## GaAl₁₁ in Amm2, no. 38, Ga_{Al}× (site 8 of 8), 36-atom simulation cell, Ga-rich chemical potentials
PBEsol results
remark: doubtful
defect formation enthalpy ΔH_f: 0.06 eV

## Ba₄Ti₂PtO₁₀ in Cmce, no. 64, V_{O}× (next to 2 Ti), pure-element reservoirs, 34-atom supercell
PBEsol results
defect formation enthalpy ΔH_f: 5.92 eV

## hexagonal InGaO3 in P63/mmc, neutral Ga interstitial, 30-atom cell, from the pure elements
PBE+D3(BJ) results
remark: doubtful: it includes the strain energy of another functional's geometry
defect formation enthalpy ΔH_f: 4.79 eV

## W₃MoTe₈ in Pmm2, no. 25, V_{W}× (site 2 of 3), pure-element reservoirs, 24-atom supercell
PET-OMAD-S (machine-learned potential) results
remark: doubtful: it includes the strain energy of another functional's geometry
defect formation enthalpy ΔH_f: 2.21 eV

## Sr₃Nb₂TiO₉ in P3̄m1, no. 164, V_{Sr}× (site 1 of 2), pure-element reservoirs, 30-atom supercell
PBEsol results
defect formation enthalpy ΔH_f: 3.14 eV

## TaSn₄S₁₀ in P3̄m1, no. 164, V_{S}× (site 3 of 5), pure-element reservoirs, 45-atom supercell
rVV10 results
defect formation enthalpy ΔH_f: 2.07 eV

## WGeSi in I4mm, no. 107, V_{W}×, pure-element reservoirs, 27-atom supercell
PBE results
defect formation enthalpy ΔH_f: 2.09 eV

## TiNi₂Al₃ in P3̄m1, no. 164, Al_{Ni}×, pure-element reservoirs, 24-atom supercell
PET-OMat-S (machine-learned potential) results
defect formation enthalpy ΔH_f: 0.59 eV

## InGa₅N₆ in P3m1, no. 156, V_{N}× (site 5 of 6), pure-element reservoirs, 36-atom supercell
PBE results
defect formation enthalpy ΔH_f: 2.87 eV

## Ti₂TaVSi₄ in Pmm2, no. 25, Ta_{V}×, pure-element reservoirs, 32-atom supercell
PBE results
defect formation enthalpy ΔH_f: 0.05 eV

## Ga₃AlN₄ in Pm, no. 6, V_{N}× (site 1 of 4), pure-element reservoirs, 32-atom supercell
PBEsol results
defect formation enthalpy ΔH_f: 4.90 eV

## WSi₂ in Immm, no. 71, V_{Si}×, biaxially strained by -0.5% in the (100) plane, supercell of 27 atoms, silicon-rich
MACE-MPA-0 (machine-learned potential) results
defect formation enthalpy ΔH_f: 1.90 eV

## MgZnO₂ in P4̄m2, no. 115, V_{Mg}×, pure-element reservoirs, 64-atom supercell
r2SCAN results
defect formation enthalpy ΔH_f: 8.98 eV

## LaBiAl₂O₆ in I4̄2m, no. 121, V_{Al}×, pure-element reservoirs, 40-atom supercell
PBEsol results
defect formation enthalpy ΔH_f: 11.28 eV

## Li₃N in P6/mmm, no. 191, Liᵢ×, 32-atom simulation cell, Li-rich chemical potentials
PBE+D3(BJ) results
remark: doubtful: it includes the strain energy of another functional's geometry
defect formation enthalpy ΔH_f: 0.61 eV

## In₄AsP₃ in P4̄3m, no. 215, V_{As}×, pure-element reservoirs, 32-atom supercell
PBEsol results
remark: doubtful: it includes the strain energy of another functional's geometry
defect formation enthalpy ΔH_f: 2.88 eV

## GaAlO₃ in R3̄, no. 148, V_{O}×, pure-element reservoirs, 40-atom supercell
PBEsol results
defect formation enthalpy ΔH_f: 5.41 eV

## sphalerite ZnTe, Te_{Zn}×, 32-atom simulation cell, Te-rich chemical potentials
MACE-MPA-0 (machine-learned potential) results
defect formation enthalpy ΔH_f: 1.54 eV

## Si₂CGe in P3m1, no. 156, V_{C}×, pure-element reservoirs, 36-atom supercell
PET-OMat-S (machine-learned potential) results
defect formation enthalpy ΔH_f: -1.71 eV

## Ta₃Ni₂Si in Fd3̄m, no. 227, V_{Si}×, pure-element reservoirs, 24-atom supercell
PBEsol results
defect formation enthalpy ΔH_f: 4.06 eV

## SnSiGe₂ in P1, no. 1, V_{Sn}× (site 2 of 3), pure-element reservoirs, 24-atom supercell
PBE results
remark: doubtful: the cell, or its vacuum, may be too small for this result
defect formation enthalpy ΔH_f: 1.92 eV

## CdO in Fm-3m, neutral O vacancy, 32-atom cell, O-rich
SevenNet-0 (machine-learned potential) results
defect formation enthalpy ΔH_f: 3.08 eV

## Ti₂TaNbAl₁₂ in Pmmm, no. 47, Ta_{Al}× (site 1 of 6), pure-element reservoirs, 32-atom supercell
PET-OMat-S (machine-learned potential) results
defect formation enthalpy ΔH_f: 0.90 eV

## InAlPSb in R3m, no. 160, V_{In}×, pure-element reservoirs, 28-atom supercell
MACE-MPA-0+D3(BJ) (machine-learned potential) results
defect formation enthalpy ΔH_f: 2.18 eV